First-principles data

Within r2SCAN meta-GGA, tetragonal B₂CaCoIr [I-4m2, #119] is found to have a mean Bader basin volume (Ca) of 13.1 Å³, a mean Bader basin volume (Co) of 12.3 Å³, a mean Bader basin volume (Ir) of 20.0 Å³ and a mean Bader basin volume (B) of 11.6 Å³.

Within r2SCAN meta-GGA, double perovskite O₆ScSr₂Ta [P2₁/c, #14] is found to have a mean Bader basin volume (Sr) of 16.1 Å³, a mean Bader basin volume (Sc) of 8.1 Å³, a mean Bader basin volume (Ta) of 8.8 Å³ and a mean Bader basin volume (O) of 13.6 Å³.

Pd3Sn2S2 [I213] was studied in r2SCAN meta-GGA, where its mean Bader basin volume (Pd) equals 18.5 Å³, its mean Bader basin volume (Sn) equals 21.3 Å³ and its mean Bader basin volume (S) equals 20.4 Å³.

Within r2SCAN meta-GGA, tetragonal CuLaSi₃ [I4mm, #107] is found to have a mean Bader basin volume (La) of 20.7 Å³, a mean Bader basin volume (Cu) of 14.9 Å³ and a mean Bader basin volume (Si) of 17.7 Å³.

Within r2SCAN meta-GGA, hexagonal CoSnZr [P-62m, #189] is found to have a mean Bader basin volume (Zr) of 14.8 Å³, a mean Bader basin volume (Co) of 16.9 Å³ and a mean Bader basin volume (Sn) of 21.2 Å³.

hexagonal Ir₄P₃Zr₂ [P-62m, #189] was studied in r2SCAN meta-GGA, where its mean Bader basin volume (Zr) equals 12.9 Å³, its mean Bader basin volume (Ir) equals 17.9 Å³ and its mean Bader basin volume (P) equals 13.1 Å³.

Within r2SCAN meta-GGA, EuNi5As3 [Cmcm] is found to have a mean Bader basin volume (Eu) of 19.0 Å³, a mean Bader basin volume (Ni) of 12.0 Å³ and a mean Bader basin volume (As) of 17.6 Å³.

Mg2RhCu2 [R-3m] was studied in r2SCAN meta-GGA, where its mean Bader basin volume (Mg) equals 5.5 Å³, its mean Bader basin volume (Rh) equals 25.5 Å³ and its mean Bader basin volume (Cu) equals 17.4 Å³.

Within r2SCAN meta-GGA, hexagonal CoSe₂Zr₆ [P-62m, #189] is found to have a mean Bader basin volume (Zr) of 17.6 Å³, a mean Bader basin volume (Co) of 20.3 Å³ and a mean Bader basin volume (Se) of 24.1 Å³.

hexagonal Ba₂Ge₃In₆ [P-62m, #189] was studied in r2SCAN meta-GGA, where its mean Bader basin volume (Ba) equals 29.1 Å³, its mean Bader basin volume (In) equals 27.5 Å³ and its mean Bader basin volume (Ge) equals 29.6 Å³.

Within r2SCAN meta-GGA, Ga2Ti5N3 [R-3m] is found to have a mean Bader basin volume (Ga) of 20.8 Å³, a mean Bader basin volume (Ti) of 9.3 Å³ and a mean Bader basin volume (N) of 11.3 Å³.

tetragonal AgGaS₄Sn [I-4, #82] was studied in r2SCAN+rVV10, where its mean Bader basin volume (Ag) equals 21.7 Å³, its mean Bader basin volume (Ga) equals 12.5 Å³, its mean Bader basin volume (Sn) equals 18.4 Å³ and its mean Bader basin volume (S) equals 28.2 Å³.